DFT results

At the r2SCAN+rVV10 level, the reaction Ru(EtCp)2 → C14H17Ru* + H* (by C-H scission; Ru(EtCp)2 = bis(ethylcyclopentadienyl)ruthenium) at a full inhibitor layer of (dimethylamino)dimethyl(3,3,3-trifluoropropyl)silane (bound by SiMe2(C2H4CF3)(NMe2) → SiC7H15NF3* + ½ H2; 1.9 per nm²), less one molecule per cell, on bare Ru(0001) (1.57 nm² cell) (remark: not checked against measurements) shows a ΔE_rxn (separated reactants → adsorbed products) of -1.61 eV.

According to optB88-vdW//r2SCAN+rVV10, the reaction [C3H4F3S]* + Hf(NMe2)4 → NMe2* + [C3H4F3S]Hf(NMe2)3 (Hf(NMe2)4 = tetrakis(dimethylamido)hafnium) at a full inhibitor layer of CF3C2H4SH (bound by CF3C2H4SH + OH* → C3H4SF3* + H2O; 3.3 per nm²) on a-HfO₂ (6.7 OH/nm²) (1.19 nm² cell) (remark: not checked against measurements; one patch of a glass that a learned potential made) has a ΔE_rxn (separated reactants → adsorbed products) of -0.97 eV and a net reaction energy with reactants and products at infinite separation of 0.09 eV.

At the optB88-vdW//r2SCAN+rVV10 level, the reaction Ru(tmm)(CO)3 → Ru(CO)3* + tmm* (Ru(tmm)(CO)3 = tricarbonyl(trimethylenemethane)ruthenium) at a full inhibitor layer of 1,3-diisopropylimidazol-2-ylidene (bound by IiPr → IiPr*; 1.3 per nm²) on clean Cu(111) surface (1.48 nm² cell) (remark: not checked against measurements) shows a ΔE_rxn (separated reactants → adsorbed products) of -0.19 eV.

According to optB88-vdW//r2SCAN+rVV10, the reaction O-H* + MoO2Cl2 → O-MoO2Cl* + HCl at a full inhibitor layer of phenylphosphonic acid (bound by PhPO3H2 + OH* → PC6H6O3* + H2O; 3.4 per nm²) on a-SiO₂ (4.1 OH/nm²) (1.45 nm² cell) (remark: not checked against measurements; a surface atom is drawn up, over an unknown barrier; one patch of a glass that a learned potential made; the slab has a lower form) has a ΔE_rxn (separated reactants → adsorbed products) of 0.54 eV and a net reaction energy with reactants and products at infinite separation of 0.57 eV.

According to optB88-vdW//r2SCAN+rVV10, the reaction Hf(NMe2)4 → C8H23HfN4* + H* (by C-H scission; Hf(NMe2)4 = tetrakis(dimethylamido)hafnium) at a full inhibitor layer of phenol (bound by phenol → C6H5O* + ½ H2; 2.7 per nm²), less one molecule per cell, on clean W(110) surface (1.48 nm² cell) (remark: not checked against measurements) has a ΔE_rxn (separated reactants → adsorbed products) of -1.33 eV.

According to optB88-vdW//r2SCAN+rVV10, the reaction O-H* + Mo(MeCp)(CO)2(NO) → O-Mo(CO)2(NO)* + MeCpH (Mo(MeCp)(CO)2(NO) = dicarbonyl(methylcyclopentadienyl)(nitrosyl)molybdenum) on amorphous MoO3 with 4.1 OH per nm² (a model of molybdenum's native oxide) (1.46 nm² cell) (remark: not checked against measurements; a structure isn't fully relaxed; one patch of a glass that a learned potential made) has a net reaction energy with reactants and products at infinite separation of -0.15 eV and a byproduct desorption energy, E_des of 1.01 eV.

According to r2SCAN+rVV10, the reaction Si-H* + MoO2(acac)2 → Si-MoO2(acac)* + Hacac (MoO2(acac)2 = bis(acetylacetonato)dioxomolybdenum) on Si(100)-(2×1):H with one H per dimer atom (2.36 nm² cell) (remark: not checked against measurements) has a ΔE_rxn (separated reactants → adsorbed products) of 0.41 eV, a net reaction energy with reactants and products at infinite separation of 1.10 eV and a byproduct desorption energy, E_des of 0.69 eV.

At the rev-vdW-DF2//r2SCAN+rVV10 level, the reaction 2 C8H17S* → C16H34S* + S* at a full inhibitor layer of 1-octanethiol (bound by OctSH → C8H17S* + ½ H2; 5.6 per nm²) on TiN (100), bare (1.78 nm² cell) (remark: r2SCAN+rVV10 missed its lab check on layers' densities and losses; other bonds change too; the products may lie far above their lowest places) shows a ΔE_r (products adsorbed on the surface) of 0.84 eV.

At the rev-vdW-DF2//r2SCAN+rVV10 level, the reaction ZnEt2 → C4H9Zn* + H* (by C-H scission; ZnEt2 = diethylzinc) at a full inhibitor layer of butanethiol (bound by BuSH → C4H9S* + ½ H2; 5.9 per nm²) on clean Mo(110) surface (1.54 nm² cell) (remark: not checked against measurements; other bonds change too; the inhibitors move aside, over an unknown barrier) shows a ΔE_rxn (separated reactants → adsorbed products) of 0.47 eV.

According to rev-vdW-DF2//r2SCAN+rVV10, the reaction RuCp2 → Ru(C5H5)* + C5H5* (RuCp2 = bis(cyclopentadienyl)ruthenium) on a-Al₂O₃ (F coverage: 7.2 nm⁻²) (1.11 nm² cell) (remark: not checked against measurements; a structure isn't fully relaxed; one patch of a glass that a learned potential made; the slab has a lower form) has a ΔE_rxn (separated reactants → adsorbed products) of 2.05 eV.

At the r2SCAN+rVV10 level, the reaction N-H* + Ru(dmbd)(CO)3 → N-Ru(CO)3(dmbd·H)* (Ru(dmbd)(CO)3 = tricarbonyl(2,3-dimethylbutadiene)ruthenium) on amorphous Si3N4 with 4.3 F and 4.3 NH per nm² (1.16 nm² cell) (remark: not checked against measurements; its edge-sharing tetrahedra may be unusually reactive; one patch of a glass that a learned potential made; the slab has a lower form) shows a ΔE_rxn (separated reactants → adsorbed products) of -0.15 eV.